Simulation summary

gaseous CHBrI2⁻, doublet, anion of: bromodiiodomethane / ωB97X-D3(BJ) / Hirshfeld atomic spin population of hydrogen 0.02 / Hirshfeld atomic spin population of bromine 0.09 / lowest Hirshfeld atomic spin density among the I atoms 0.10 / maximum Hirshfeld atomic spin population for I 0.35